First-principles data

r2SCAN+rVV10 gives WCl5 on hydroxylated monoclinic HfO2(001) with 7.6 bridging OH per nm² (adsorbed without dissociation, 0.95/nm²) (remark: a bond of the surface opens) a sum of the net atomic Bader charges over the adsorbate of -0.37 e, an E_vac(after adsorption) − E_vac(before adsorption) of 0.94 eV and an absolute value of the Hirshfeld magnetic moment on the adsorbate of 1.01 μ_B.

transition-state theory on r2SCAN+rVV10 predicts that the etch step (*O)2GeF2 + HF(g) + H2O(g) → (*O)GeF3 + *OH + H2O(g) (HF breaking the Ge-O back bond, with H2O as the proton's relay; once the site has reacted with 1 HF; Ge in place of the reacting Si atom) on α-cristobalite SiO2(101) with 4.9 single silanols per nm² (1.63 nm² cell) (remark: this method missed its lab check on barriers; the products lie above the transition state; the saddle may be that of another motion) has a common logarithm of the rate coefficient in s⁻¹ for crossing the barrier from the adsorbed state at 25 °C of -2.2, a common logarithm of the rate coefficient in s⁻¹ for crossing the barrier from the adsorbed state at 250 °C of 4.3 and a common logarithm of the rate coefficient in s⁻¹ for crossing the barrier from the adsorbed state at 600 °C of 7.7.